DFT results

formula	symmetry	system	method	remark	surface energy σ [J m-2]	observed
NaBiSe2 (sodium bismuth selenide)	Fd-3m	(001) surface, d_slab = 15.1 Å	GGA-PBEsol	doubtful: it includes the strain energy of another functional's geometry	0.28	-
TiMoAl4	C2/m	(001) surface, 18.1 Å film	GGA-PBEsol	-	1.86	-
Ga3AsSb2	I-4m2	(100) surface, 8.5 Å film	PBEsol+D3(BJ)	doubtful: it includes the strain energy of another functional's geometry	0.85	-
ordered TiSe0.5S0.5	P-6m2	(11-20) surface, d_slab = 6.6 Å	r²SCAN	-	1.01	-
ordered InP0.5Sb0.5	R3m	(11-20) surface, d_slab = 4.4 Å	GGA-PBE	-	0.31	-
TiW	Cmmm	(010) surface, 11.3 Å film	GGA-PBEsol	-	2.65	-
α-Fe	-	(110) surface, d_slab = 4.0 Å	EAM (force field)	-	1.65	Fe (Im-3m): mean surface energy = 1.95 J/m²
Heusler MnNi2Al	-	(110) surface, d_slab = 6.1 Å	GGA-PBEsol	-	2.03	-
ordered Ga0.6Al0.4P0.2As0.8	R3m	(11-20) surface, d_slab = 8.1 Å	GGA-PBE	-	0.63	-
orthorhombic tridymite (SiO2)	C222_1	(110) surface, d_slab = 4.4 Å	LDA	doubtful: it includes the strain energy of another functional's geometry	0.65	SiO2 (amorphous): mean surface energy = 0.26 J/m² (296 K, total surface energy (enthalpy), heat of solution)
YbSi	Cmcm	(001) surface, 9.6 Å film	GGA-PBEsol	-	1.04	-
Mg3P2 (magnesium phosphide)	P-3m1	(11-20) surface, d_slab = 6.2 Å	PET-OMat-S (machine-learned potential)	-	0.86	-
Cs2SnI6 double perovskite	-	(111) surface, d_slab = 13.9 Å	GGA-PBE	-	0.04	-
CdSb-type ZnSb	-	(001) surface, d_slab = 8.1 Å	r²SCAN	-	0.35	-
ordered ZrSi0.5Ge0.5	Pmn2_1	(100) surface, d_slab = 7.6 Å	PET-MAD-S 1.6 (machine-learned potential)	-	1.78	-
ilmenite-type MgSnO3	R-3	(0001) surface, d_slab = 18.8 Å	LDA	-	1.22	-
ordered Sc0.5In0.5N	C2/m	(010) surface, d_slab = 4.8 Å	PET-OMat-S (machine-learned potential)	-	2.09	-
vacancy-ordered double perovskite Cs2PbCl6	-	(111) surface, d_slab = 6.3 Å	PET-MAD-S 1.6 (machine-learned potential)	-	0.09	-
B1 PbS	-	(001) surface, d_slab = 14.7 Å	PET-OMat-S (machine-learned potential)	-	0.20	-
intermetallic Ru2Rh	C2/c	(001) surface, d_slab = 4.2 Å	GGA-PBEsol	doubtful: it includes the strain energy of another functional's geometry	2.75	-
alpha-Zr	-	(0001) surface, d_slab = 15.4 Å	ADP (force field)	-	0.90	Zr (α (hcp), P63/mmc): mean surface energy = 1.9 J/m²
CuPt-ordered Ga0.5Al0.5As	-	(11-20) surface, d_slab = 8.0 Å	GGA-PBEsol	-	0.74	-
beta-MoB	Cmcm	(001) surface, d_slab = 6.1 Å	LDA	-	4.09	-
In3Al3P3Sb2As	P31m	(10-10) surface, d_slab = 12.6 Å	GGA-PBE	-	0.22	-